Computed values

alpha-ThSi2-type LaGe2(105) surface, Ge termination above La, Ge and Ge; DFT (r2SCAN); outward shift δz of outer Ge atoms with respect to mid-slab: -0.20 Å
Sr2LaPt(101) surface (P4/nmm), a half layer of Sr termination above Pt; DFT (r2SCAN); outward shift δz of outer Sr atoms with respect to mid-slab: 0.01 Å
In2(C2O4)(SeO3)2·4H2O (P-1), (010) surface, ending in H over O; r²SCAN+rVV10; outward shift δz of outer H atoms with respect to mid-slab: -1.02 Å
InSb2Te4 (R-3m), (0001) surface, ending in Te over Sb; r²SCAN+rVV10; outward shift δz of outer Te atoms with respect to mid-slab: -0.01 Å